Calculated properties

DFT-PBEsol predicts that BeBrCl2Cs (Cc, no. 9) (uniaxially strained by -2.4% along [100]) has an E_strained − E_unstrained of 1.004 meV per atom and a uniaxial stress (tension positive) of -0.446 GPa.
DFT-HSE06 predicts that CGeZr2 (R3m, no. 160) has a bulk elastic modulus of 149 GPa.
DFT-HSE06 gives Mo5V (Cmmm, no. 65) (remark: doubtful: it includes the strain energy of another functional's geometry) a formation enthalpy of -0.1 eV/atom.
DFT-r2SCAN gives FeIrSe6Sr (P312, no. 149) (remark: doubtful) an atomic volume of 24 Å3/atom.
MACE-MPA-0 (machine-learned potential) predicts that MgRu2Ge2 (I4/mmm) has a lowest zone-centre optic mode frequency (negative when imaginary) of 85.54 cm⁻¹.
MN15-L predicts that MoS3SeTi (Cm, no. 8) (fixed TiZrS3Se cell) has a net magnetization of 0.3 μ_B/atom.
rigid-ion Morse (force field) predicts that LiNbO3-type zinc metastannate (R3c, no. 161) (uniaxially strained by +2.25% along [0001]) has an atomic volume of 11 Å3/atom.
PET-OMAD-S (machine-learned potential) gives CuHgTe3Tl (Cm, no. 8) a lowest zone-centre optic mode frequency (negative when imaginary) of 23.24 cm⁻¹, a mean κ_lat (T = 300 K) of 1.625 W/(m·K) and an average κ_L at 300 K (isotopically pure) of 1.630 W/(m·K).